First-principles data

formula	space group	case	functional	remark	result
ZrNi2Ga	-	(110)-cut slab, t ≈ 8 Å, outermost Ga atoms replaced with Ge	DFT-PBEsol	-	density of states within about 0.2 eV of the Fermi level 0.684 states/eV per atom
Rb2TcBr2I4(001) surface	C2/m, monoclinic	12.6 Å slab	r2SCAN+D3(BJ)	-	density of states within about 0.2 eV of the Fermi level 1.301 states/eV per atom
Ag6Al(11-20) surface	R-3, rhombohedral	3.8 Å slab	DFT-r2SCAN	doubtful	density of states within about 0.2 eV of the Fermi level 0.286 states/eV per atom
Ba3SrPt3(11-20) surface	R-3, rhombohedral	9.3 Å slab	DFT (LDA)	-	density of states within about 0.2 eV of the Fermi level 0.547 states/eV per atom
ScHfSn	-	(100)-cut slab, film thickness ca. 8 Å, Miller indices {110} in the underlying tetragonal lattice, Ti substitution at the outermost Sc positions	DFT-r2SCAN	-	density of states within about 0.2 eV of the Fermi level 0.737 states/eV per atom; spin polarisation near the Fermi level 39.22 %; largest spin moment on one atom 1.208 μB
BaAg2Al(10-10) surface	P6_3/mmc, hexagonal	4.0 Å slab	DFT-r2SCAN	-	density of states within about 0.2 eV of the Fermi level 0.833 states/eV per atom
V4N3	I4/mmm, tetragonal	-	DFT-r2SCAN	-	density of states within about 0.2 eV of the Fermi level 0.578 states/eV per atom
Ag8Sb	I4/mmm, tetragonal	-	WC	-	density of states within about 0.2 eV of the Fermi level 0.271 states/eV per atom
SrNiGe2(001) surface	Cmcm, orthorhombic	4.2 Å slab	DFT (LDA)	-	density of states within about 0.2 eV of the Fermi level 0.768 states/eV per atom
CaHg2	P6/mmm, hexagonal	-	DFT-PBEsol	-	density of states within about 0.2 eV of the Fermi level 0.472 states/eV per atom; mean Fermi velocity 6.042 10⁵ m/s
ZrIr2In	I4/mmm, tetragonal	-	DFT (LDA)	-	density of states within about 0.2 eV of the Fermi level 0.254 states/eV per atom; mean Fermi velocity 8.017 10⁵ m/s
Pd6Cu5Ge	-	(010) film, about 13 Å thick (on the ordered crystal's own axes)	DFT (LDA)	-	density of states within about 0.2 eV of the Fermi level 0.308 states/eV per atom
Pd3CuGa2(110) surface	P4/mmm, tetragonal	8.9 Å slab	DFT-PBEsol	-	density of states within about 0.2 eV of the Fermi level 0.389 states/eV per atom
Sr3Pd2Ge4	-	(110)-cut slab, around 8 Å in thickness, indices relative to the ordered structure's axes	DFT-PBEsol	-	density of states within about 0.2 eV of the Fermi level 0.610 states/eV per atom
PdSe	-	(11-20) film, about 11 Å thick, with Te for the outermost Se	rev-vdW-DF2	-	density of states within about 0.2 eV of the Fermi level 0.448 states/eV per atom
IrIn2(110) surface	Fm-3m, cubic	4.5 Å slab	v2-sregTM	-	density of states within about 0.2 eV of the Fermi level 0.609 states/eV per atom
Fe2PtPdNi2	P4/mmm	(110) surface, 3.7 Å film	r2SCAN+rVV10	-	density of states within about 0.2 eV of the Fermi level 0.917 states/eV per atom; largest spin moment on one atom 3.319 μB
Pt7Sn3(100) surface	C2/m, monoclinic	15.2 Å slab	DFT-HSE06	-	density of states within about 0.2 eV of the Fermi level 0.243 states/eV per atom
Zr3PdAu2Zn3(10-10) surface	P-62m, hexagonal	6.4 Å slab	DFT-PBEsol	-	density of states within about 0.2 eV of the Fermi level 1.003 states/eV per atom
Ta5Nb4Pd	P4/mmm	(110) surface, 9.3 Å film	rev-vdW-DF2	-	density of states within about 0.2 eV of the Fermi level 1.101 states/eV per atom
NiAu3(110) surface	P4/mmm, tetragonal	6.1 Å slab	DFT-r2SCAN	doubtful	density of states within about 0.2 eV of the Fermi level 1.064 states/eV per atom
Ti3IrRh2(110) surface	P4/mmm, tetragonal	8.2 Å slab	r2SCAN+D3(BJ)	-	density of states within about 0.2 eV of the Fermi level 0.723 states/eV per atom
CaC12	P6/mmm, hexagonal	freestanding sheet, 2-layer	HSE06+D3(BJ)	-	density of states within about 0.2 eV of the Fermi level 0.156 states/eV per atom
TiCoPtGa	I-4m2	(100) surface, 3.9 Å film	SCAN+rVV10	-	density of states within about 0.2 eV of the Fermi level 0.462 states/eV per atom
ordered Zr0.75Ti0.25Rh	P4/mmm, tetragonal	-	DFT-HSE06	-	density of states within about 0.2 eV of the Fermi level 0.842 states/eV per atom
TiPd2Sn(100) surface	I4/mmm, tetragonal	8.5 Å slab	r2SCAN+D3(BJ)-ATM	-	density of states within about 0.2 eV of the Fermi level 0.975 states/eV per atom
Nb3Pd2	I4/mmm, tetragonal	-	r2SCAN+SOC	-	density of states within about 0.2 eV of the Fermi level 0.764 states/eV per atom
IrGaGe2(110) surface	Cmcm, orthorhombic	3.6 Å slab	vdW-DF3-opt2	doubtful	density of states within about 0.2 eV of the Fermi level 0.349 states/eV per atom
Co2CuAl4	I4/mmm	(110) surface, 9.8 Å film	r2SCAN+rVV10	-	density of states within about 0.2 eV of the Fermi level 0.595 states/eV per atom; spin polarisation near the Fermi level -43.80 %; largest spin moment on one atom 1.730 μB
Ti3SiC	Pnma	(001) surface, 11.8 Å film	DFT-r2SCAN	-	density of states within about 0.2 eV of the Fermi level 0.783 states/eV per atom
MoP(110) surface	I4_1md, tetragonal	7.9 Å slab	DFT-HSE06	-	density of states within about 0.2 eV of the Fermi level 0.521 states/eV per atom
WTiSi2C4(11-20) surface	P3m1, trigonal	4.7 Å slab	DFT-r2SCAN	-	density of states within about 0.2 eV of the Fermi level 0.160 states/eV per atom